amorphous oxide of Ga and Zn in the atomic ratio 1:2, O atom (neighbours Zn at 1.95 Å (which has 4 O), Zn at 1.95 Å (4 O), Zn at 1.99 Å (3 O), Zn at 2.06 Å (4 O); 2.98 Å from the defect) at an O vacancy (charge 0; the missing O was bonded to 1 Ga and 2 Zn; nearest metals Zn at 1.3 Å, Ga at 1.6 Å, Zn at 1.7 Å, Zn at 3.4 Å and Ga at 3.5 Å), smeared by 1 eV, energy axis anchored to the peak position measured for ZnO | r²SCAN with a full core hole (remark: not checked against measurements; a learned potential made the glass) | maximum cross-section σ_max of the 1st of 3 O K-edge absorption peaks 0.90 Mb | O K-edge XAS peak cross-section (peak 2 of 3) 0.72 Mb | σ_abs at the 3rd of 3 O K-edge peaks 0.62 Mb
amorphous Ga-Zn oxide (Ga:Zn = 1:1), O atom (neighbours Ga at 1.86 Å (which has 4 O), Ga at 1.89 Å (4 O), Zn at 1.97 Å (4 O)), defect-free, quenched sample 8, 1 eV broadening, energy scale calibrated to ZnO's measured peak | r²SCAN with a full core hole (remark: not checked against measurements; a learned potential made the glass) | maximum cross-section σ_max of the 1st of 4 O K-edge absorption peaks 1.00 Mb | O K-edge XAS peak cross-section (peak 2 of 4) 1.12 Mb | σ_abs at the 3rd of 4 O K-edge peaks 0.36 Mb | O K-edge XAS peak cross-section (peak 4 of 4) 0.35 Mb
amorphous In-Ga-Zn oxide (In:Ga:Zn = 1:2:1), O atom (neighbours Ga at 1.82 Å (which has 4 O), Ga at 1.85 Å (4 O), In at 2.30 Å (4 O); 3.62 Å from the defect) at an O vacancy (charge 0; the missing O was bonded to 1 In and 3 Ga; nearest metals Ga at 1.4 Å, In at 2.0 Å, Ga at 2.3 Å, Ga at 2.6 Å and Ga at 3.5 Å), 1 eV broadening, energy scale calibrated to ZnO's measured peak | r²SCAN with half a core hole (remark: not checked against measurements; a learned potential made the glass) | maximum cross-section σ_max of the 1st of 4 O K-edge absorption peaks 0.79 Mb | O K-edge XAS peak cross-section (peak 2 of 4) 0.99 Mb | σ_abs at the 3rd of 4 O K-edge peaks 0.92 Mb | O K-edge XAS peak cross-section (peak 4 of 4) 0.46 Mb
amorphous oxide of In and Zn in the atomic ratio 5:1, O atom (neighbours Zn at 1.98 Å (which has 4 O), In at 2.14 Å (5 O), In at 2.15 Å (6 O), In at 2.39 Å (5 O)), pristine, quenched model 3, 1 eV broadening, energies calibrated against the measured ZnO peak | LAK with a full core hole on r²SCAN geometries (remark: not checked against measurements; a learned potential made the glass) | maximum cross-section σ_max of the 1st of 4 O K-edge absorption peaks 0.78 Mb | O K-edge XAS peak cross-section (peak 2 of 4) 0.81 Mb | σ_abs at the 3rd of 4 O K-edge peaks 0.70 Mb | O K-edge XAS peak cross-section (peak 4 of 4) 0.45 Mb
amorphous InGaZnO_x (In/Ga/Zn molar ratio 4/1/1), O atom (neighbours In at 2.03 Å (which has 5 O), In at 2.12 Å (5 O), In at 2.17 Å (5 O); 2.7 Å from the defect) at an O vacancy (charge 0; the missing O was bonded to 3 In; nearest metals In at 1.7 Å, In at 2.1 Å, In at 2.5 Å, In at 3.1 Å and In at 3.1 Å), smeared by 1 eV, energy axis anchored to the peak position measured for ZnO | LAK with a full core hole on r²SCAN geometries (remark: not checked against measurements; a learned potential made the glass; it may ionize in a larger cell) | maximum cross-section σ_max of the 1st of 4 O K-edge absorption peaks 0.87 Mb | O K-edge XAS peak cross-section (peak 2 of 4) 0.70 Mb | σ_abs at the 3rd of 4 O K-edge peaks 0.70 Mb | O K-edge XAS peak cross-section (peak 4 of 4) 0.47 Mb
low-density amorphous structure of InGaZnO4 at 5.24 grams per cubic centimetre, O atom (neighbours Zn at 1.91 Å (which has 3 O), Ga at 1.91 Å (3 O), Zn at 1.92 Å (4 O), Zn at 2.11 Å (4 O); 2.74 Å from the defect) at an O vacancy (charge 0; the missing O was bonded to 1 In, 1 Ga and 1 Zn; nearest metals In at 1.4 Å, Ga at 1.4 Å, Zn at 2.6 Å, Zn at 3.4 Å and Zn at 3.5 Å), smeared by 1 eV, energy axis anchored to the peak position measured for ZnO | r²SCAN with half a core hole (remark: not checked against measurements; a learned potential made the glass) | maximum cross-section σ_max of the 1st of 4 O K-edge absorption peaks 1.03 Mb | O K-edge XAS peak cross-section (peak 2 of 4) 1.17 Mb | σ_abs at the 3rd of 4 O K-edge peaks 0.68 Mb | O K-edge XAS peak cross-section (peak 4 of 4) 0.53 Mb
amorphous In-Ga-Zn oxide (In:Ga:Zn = 3:1:1), O atom (neighbours Ga at 1.93 Å (which has 5 O), Zn at 2.08 Å (5 O), In at 2.18 Å (6 O), In at 2.34 Å (6 O)), defect-free, quenched sample 7, 1 eV broadening, energy scale calibrated to ZnO's measured peak | LAK with a full core hole on r²SCAN geometries (remark: not checked against measurements; a learned potential made the glass) | maximum cross-section σ_max of the 1st of 5 O K-edge absorption peaks 0.96 Mb | O K-edge XAS peak cross-section (peak 2 of 5) 0.70 Mb | σ_abs at the 3rd of 5 O K-edge peaks 0.71 Mb | O K-edge XAS peak cross-section (peak 4 of 5) 0.62 Mb | O K-edge XAS peak cross-section (peak 5 of 5) 0.38 Mb
amorphous InGaZnO_x (In/Ga/Zn molar ratio 3/2/1), O atom (neighbours Ga at 1.92 Å (which has 5 O), In at 2.17 Å (6 O), In at 2.20 Å (5 O), In at 2.32 Å (5 O)), pristine, quenched model 1, 1 eV broadening, energies calibrated against the measured ZnO peak | r²SCAN with half a core hole (remark: not checked against measurements; a learned potential made the glass) | maximum cross-section σ_max of the 1st of 3 O K-edge absorption peaks 1.31 Mb | O K-edge XAS peak cross-section (peak 2 of 3) 0.94 Mb | σ_abs at the 3rd of 3 O K-edge peaks 0.78 Mb
amorphous InGaZnO_x (In/Ga/Zn molar ratio 2/3/1), O atom (neighbours Ga at 1.89 Å (which has 5 O), Zn at 2.12 Å (5 O), In at 2.24 Å (6 O), In at 2.33 Å (6 O)), pristine, quenched model 3, 1 eV broadening, energies calibrated against the measured ZnO peak | LAK with a full core hole on r²SCAN geometries (remark: not checked against measurements; a learned potential made the glass) | maximum cross-section σ_max of the 1st of 2 O K-edge absorption peaks 1.02 Mb | O K-edge XAS peak cross-section (peak 2 of 2) 0.98 Mb
amorphous InGaZnO_x (In/Ga/Zn molar ratio 1/4/1), O atom (neighbours Ga at 1.80 Å (which has 4 O), Ga at 1.85 Å (4 O), Ga at 1.93 Å (5 O)), pristine, quenched model 7, 1 eV broadening, energies calibrated against the measured ZnO peak | LAK with a full core hole on r²SCAN geometries (remark: not checked against measurements; a learned potential made the glass) | maximum cross-section σ_max of the 1st of 2 O K-edge absorption peaks 1.36 Mb | O K-edge XAS peak cross-section (peak 2 of 2) 0.48 Mb
amorphous InGaZnO_x (In/Ga/Zn molar ratio 1/3/6), O atom (of a hydroxyl; neighbours Zn at 2.02 Å (which has 4 O), Zn at 2.08 Å (4 O), In at 2.46 Å (5 O); H at 0.989 Å; 0.99 Å from the defect) at interstitial H (charge +1; as a hydroxyl; nearest metals Zn at 2.2 Å, Zn at 2.4 Å, Ga at 2.4 Å, In at 2.7 Å and Zn at 2.8 Å), smeared by 1 eV, energy axis anchored to the peak position measured for ZnO | LAK with a full core hole on r²SCAN geometries (remark: not checked against measurements; a learned potential made the glass) | maximum cross-section σ_max of the 1st of 3 O K-edge absorption peaks 1.01 Mb | O K-edge XAS peak cross-section (peak 2 of 3) 1.14 Mb | σ_abs at the 3rd of 3 O K-edge peaks 0.41 Mb
amorphous oxide of In and Zn in the atomic ratio 1:3, O atom (neighbours In at 2.03 Å (which has 6 O), In at 2.07 Å (5 O), In at 2.10 Å (6 O)), pristine, quenched model 7, 1 eV broadening, energies calibrated against the measured ZnO peak | LAK with a full core hole on r²SCAN geometries (remark: not checked against measurements; a learned potential made the glass) | maximum cross-section σ_max of the 1st of 4 O K-edge absorption peaks 0.76 Mb | O K-edge XAS peak cross-section (peak 2 of 4) 0.97 Mb | σ_abs at the 3rd of 4 O K-edge peaks 0.35 Mb | O K-edge XAS peak cross-section (peak 4 of 4) 0.36 Mb
amorphous InGaZnO_x (In/Ga/Zn molar ratio 2/1/2), O atom (neighbours Ga at 1.86 Å (which has 4 O), Zn at 2.00 Å (4 O), In at 2.19 Å (5 O), In at 2.57 Å (4 O); 2.23 Å from the defect) at an O vacancy (charge 0; the missing O was bonded to 2 In and 1 Ga; nearest metals In at 1.5 Å, In at 2.0 Å, Ga at 2.1 Å, Ga at 3.2 Å and Zn at 3.4 Å), smeared by 1 eV, energy axis anchored to the peak position measured for ZnO | r²SCAN with half a core hole (remark: not checked against measurements; a learned potential made the glass) | maximum cross-section σ_max of the 1st of 3 O K-edge absorption peaks 1.14 Mb | O K-edge XAS peak cross-section (peak 2 of 3) 0.97 Mb | σ_abs at the 3rd of 3 O K-edge peaks 0.81 Mb
amorphous oxide of Ga and Zn in the atomic ratio 2:1, O atom (neighbours Ga at 1.80 Å (which has 4 O), Zn at 1.90 Å (4 O), Zn at 1.97 Å (5 O)), pristine, quenched model 7, 1 eV broadening, energies calibrated against the measured ZnO peak | r²SCAN with half a core hole (remark: not checked against measurements; a learned potential made the glass) | maximum cross-section σ_max of the 1st of 2 O K-edge absorption peaks 0.66 Mb | O K-edge XAS peak cross-section (peak 2 of 2) 1.04 Mb
amorphous oxide of In and Ga in the atomic ratio 1:1, mean spectrum of 8 random O atoms, pristine, quenched model 8, 1 eV broadening, energies calibrated against the measured ZnO peak | LAK with a full core hole on r²SCAN geometries (remark: not checked against measurements; a learned potential made the glass) | maximum cross-section σ_max of the 1st of 2 O K-edge absorption peaks 1.07 Mb | O K-edge XAS peak cross-section (peak 2 of 2) 0.79 Mb
amorphous In-Ga-Zn oxide (In:Ga:Zn = 3:1:2), O atom (neighbours Ga at 1.89 Å (which has 4 O), Zn at 1.95 Å (4 O), Ga at 1.95 Å (5 O); 2.87 Å from the defect) at an O vacancy (charge +2; the missing O was bonded to 1 In, 1 Ga and 2 Zn; nearest metals Zn at 2.6 Å, Zn at 2.9 Å, Ga at 3.1 Å, In at 3.1 Å and In at 3.4 Å), 1 eV broadening, energy scale calibrated to ZnO's measured peak | LAK with a full core hole on r²SCAN geometries (remark: not checked against measurements; a learned potential made the glass; includes a lasting rearrangement of the glass) | maximum cross-section σ_max of the 1st of 3 O K-edge absorption peaks 1.24 Mb | O K-edge XAS peak cross-section (peak 2 of 3) 0.79 Mb | σ_abs at the 3rd of 3 O K-edge peaks 0.42 Mb
amorphous oxide of Ga and Zn in the atomic ratio 5:1, O atom (of a hydroxyl; neighbours Ga at 1.91 Å (which has 5 O), Ga at 1.91 Å (6 O); H at 0.971 Å; 0.97 Å from the defect) at interstitial H (charge +1; as a hydroxyl; nearest metals Ga at 2.3 Å, Ga at 2.4 Å, Ga at 2.7 Å, Ga at 2.9 Å and Ga at 3.1 Å), smeared by 1 eV, energy axis anchored to the peak position measured for ZnO | LAK with a full core hole on r²SCAN geometries (remark: not checked against measurements; a learned potential made the glass) | maximum cross-section σ_max of the 1st of 2 O K-edge absorption peaks 1.76 Mb | O K-edge XAS peak cross-section (peak 2 of 2) 0.99 Mb
amorphous In-Ga oxide (In:Ga = 1:5), O atom (of a hydroxyl; neighbours Ga at 1.94 Å (which has 5 O), Ga at 2.02 Å (5 O); H at 0.974 Å; 0.97 Å from the defect) at interstitial H (charge +1; as a hydroxyl; nearest metals Ga at 2.4 Å, Ga at 2.5 Å, Ga at 2.9 Å, In at 3.0 Å and Ga at 3.1 Å), 1 eV broadening, energy scale calibrated to ZnO's measured peak | r²SCAN with half a core hole (remark: not checked against measurements; a learned potential made the glass; includes a lasting rearrangement of the glass) | maximum cross-section σ_max of the 1st of 3 O K-edge absorption peaks 0.99 Mb | O K-edge XAS peak cross-section (peak 2 of 3) 1.66 Mb | σ_abs at the 3rd of 3 O K-edge peaks 0.87 Mb
amorphous Ga2O3, O atom (neighbours Ga at 1.90 Å (which has 4 O), Ga at 1.90 Å (4 O), Ga at 1.98 Å (5 O)), defect-free, quenched sample 8, 1 eV broadening, energy scale calibrated to ZnO's measured peak | r²SCAN with half a core hole (remark: not checked against measurements; a learned potential made the glass) | maximum cross-section σ_max of the 1st of 3 O K-edge absorption peaks 1.21 Mb | O K-edge XAS peak cross-section (peak 2 of 3) 1.17 Mb | σ_abs at the 3rd of 3 O K-edge peaks 0.52 Mb
amorphous InGaZnO_x (In/Ga/Zn molar ratio 2/1/3), O atom (of a hydroxyl; neighbours Zn at 2.01 Å (which has 4 O), Ga at 2.19 Å (5 O), In at 2.21 Å (6 O); H at 0.980 Å; 0.98 Å from the defect) at interstitial H (charge +1; as a hydroxyl; nearest metals Zn at 2.3 Å, In at 2.3 Å, Zn at 2.4 Å, Ga at 2.7 Å and Zn at 3.0 Å), smeared by 1 eV, energy axis anchored to the peak position measured for ZnO | r²SCAN with half a core hole (remark: not checked against measurements; a learned potential made the glass) | maximum cross-section σ_max of the 1st of 2 O K-edge absorption peaks 0.95 Mb | O K-edge XAS peak cross-section (peak 2 of 2) 1.15 Mb
amorphous oxide of In and Ga in the atomic ratio 2:1, O atom (neighbours In at 2.02 Å (which has 5 O), In at 2.04 Å (5 O), In at 2.14 Å (6 O)), pristine, quenched model 6, 1 eV broadening, energies calibrated against the measured ZnO peak | r²SCAN with half a core hole (remark: not checked against measurements; a learned potential made the glass) | maximum cross-section σ_max of the 1st of 2 O K-edge absorption peaks 0.83 Mb | O K-edge XAS peak cross-section (peak 2 of 2) 1.07 Mb
amorphous In-Ga-Zn oxide (In:Ga:Zn = 1:1:2), O atom (neighbours Ga at 1.81 Å (which has 4 O), Zn at 1.96 Å (4 O), In at 2.02 Å (5 O)), defect-free, quenched sample 8, 1 eV broadening, energy scale calibrated to ZnO's measured peak | LAK with a full core hole on r²SCAN geometries (remark: not checked against measurements; a learned potential made the glass) | O K-edge XANES peak cross-section (only peak) 1.08 Mb
amorphous oxide of Ga and Zn in the atomic ratio 1:5, O atom (of a hydroxyl; neighbours Zn at 2.00 Å (which has 4 O), Zn at 2.11 Å (4 O), Zn at 2.14 Å (4 O); H at 0.972 Å; 0.97 Å from the defect) at interstitial H (charge +1; as a hydroxyl; nearest metals Zn at 2.4 Å, Zn at 2.5 Å, Zn at 2.5 Å, Zn at 2.6 Å and Zn at 2.6 Å), smeared by 1 eV, energy axis anchored to the peak position measured for ZnO | LAK with a full core hole on r²SCAN geometries (remark: not checked against measurements; a learned potential made the glass) | maximum cross-section σ_max of the 1st of 4 O K-edge absorption peaks 1.07 Mb | O K-edge XAS peak cross-section (peak 2 of 4) 1.00 Mb | σ_abs at the 3rd of 4 O K-edge peaks 1.24 Mb | O K-edge XAS peak cross-section (peak 4 of 4) 0.38 Mb
amorphous oxide of In and Ga in the atomic ratio 1:2, O atom (neighbours Ga at 1.82 Å (which has 4 O), In at 2.12 Å (6 O), In at 2.15 Å (6 O)), pristine, quenched model 6, 1 eV broadening, energies calibrated against the measured ZnO peak | r²SCAN with a full core hole (remark: not checked against measurements; a learned potential made the glass) | maximum cross-section σ_max of the 1st of 4 O K-edge absorption peaks 1.08 Mb | O K-edge XAS peak cross-section (peak 2 of 4) 0.91 Mb | σ_abs at the 3rd of 4 O K-edge peaks 0.64 Mb | O K-edge XAS peak cross-section (peak 4 of 4) 0.46 Mb
amorphous In-Zn oxide (In:Zn = 1:2), O atom (neighbours Zn at 2.00 Å (which has 4 O), Zn at 2.07 Å (5 O), In at 2.11 Å (5 O), In at 2.17 Å (6 O)), defect-free, quenched sample 4, 1 eV broadening, energy scale calibrated to ZnO's measured peak | r²SCAN with half a core hole (remark: not checked against measurements; a learned potential made the glass) | maximum cross-section σ_max of the 1st of 3 O K-edge absorption peaks 0.83 Mb | O K-edge XAS peak cross-section (peak 2 of 3) 0.92 Mb | σ_abs at the 3rd of 3 O K-edge peaks 0.99 Mb
amorphous InGaZnO_x (In/Ga/Zn molar ratio 2/1/1), O atom (of a hydroxyl; neighbours Ga at 1.89 Å (which has 4 O), In at 2.22 Å (6 O); H at 0.966 Å; 0.97 Å from the defect) at interstitial H (charge +1; as a hydroxyl; nearest metals Ga at 2.5 Å, In at 2.7 Å, In at 3.0 Å, In at 3.3 Å and Zn at 3.5 Å), smeared by 1 eV, energy axis anchored to the peak position measured for ZnO | r²SCAN with a full core hole (remark: not checked against measurements; a learned potential made the glass) | maximum cross-section σ_max of the 1st of 2 O K-edge absorption peaks 1.91 Mb | O K-edge XAS peak cross-section (peak 2 of 2) 0.73 Mb
amorphous InGaZnO_x (In/Ga/Zn molar ratio 2/2/1), O atom (neighbours Ga at 1.87 Å (which has 4 O), Zn at 1.97 Å (4 O), Zn at 2.07 Å (5 O), In at 2.36 Å (6 O)), pristine, quenched model 7, 1 eV broadening, energies calibrated against the measured ZnO peak | LAK with a full core hole on r²SCAN geometries (remark: not checked against measurements; a learned potential made the glass) | maximum cross-section σ_max of the 1st of 2 O K-edge absorption peaks 1.13 Mb | O K-edge XAS peak cross-section (peak 2 of 2) 1.27 Mb
amorphous InGaZnO_x (In/Ga/Zn molar ratio 10/1/1), O atom (of a hydroxyl; neighbours Zn at 1.93 Å (which has 5 O), In at 2.08 Å (6 O); H at 0.996 Å; 1.0 Å from the defect) at interstitial H (charge +1; as a hydroxyl; nearest metals In at 2.6 Å, In at 2.6 Å, Zn at 2.7 Å, In at 2.8 Å and In at 3.3 Å), smeared by 1 eV, energy axis anchored to the peak position measured for ZnO | LAK with a full core hole on r²SCAN geometries (remark: not checked against measurements; a learned potential made the glass) | maximum cross-section σ_max of the 1st of 3 O K-edge absorption peaks 0.84 Mb | O K-edge XAS peak cross-section (peak 2 of 3) 0.91 Mb | σ_abs at the 3rd of 3 O K-edge peaks 0.82 Mb
amorphous oxide of In and Zn in the atomic ratio 1:1, O atom (neighbours Zn at 1.93 Å (which has 4 O), Zn at 1.97 Å (4 O), In at 2.11 Å (6 O), Zn at 2.11 Å (4 O)), pristine, quenched model 5, 1 eV broadening, energies calibrated against the measured ZnO peak | r²SCAN with half a core hole (remark: not checked against measurements; a learned potential made the glass) | maximum cross-section σ_max of the 1st of 2 O K-edge absorption peaks 1.10 Mb | O K-edge XAS peak cross-section (peak 2 of 2) 1.03 Mb
amorphous In2O3 (a-In2O3), O atom (neighbours In at 2.05 Å (which has 5 O), In at 2.07 Å (5 O), In at 2.09 Å (6 O)), pristine, quenched model 6, 1 eV broadening, energies calibrated against the measured ZnO peak | r²SCAN with half a core hole (remark: not checked against measurements; a learned potential made the glass) | maximum cross-section σ_max of the 1st of 3 O K-edge absorption peaks 1.01 Mb | O K-edge XAS peak cross-section (peak 2 of 3) 0.96 Mb | σ_abs at the 3rd of 3 O K-edge peaks 0.46 Mb